{"formula": "hydroxylated β-Ga2O3(010), with 5.8 terminal OH and 5.8 bridging OH per nm²", "case": "surface Ga atom (bonded to 5 O, and to O of the adsorbate; 1.7 Å below the adsorbate-free surface's top heavy atom) beside the adsorbed product of the step O-Sn(NMe2)3* + H2O → O-Sn(NMe2)2(OH)* + HNMe2 (earlier: Sn(NMe2)4 binds at O-H and loses NMe2 as HNMe2), coverage 0.73 per nm²", "xc": "HSE06 ΔSCF on r2SCAN+rVV10 geometries", "remark": "its lab check passed, but had no case like this; the product may have lower forms", "Ga 2p3/2 chemical shift referenced to the substrate's own Ga 2p3/2 line [eV]": -0.10}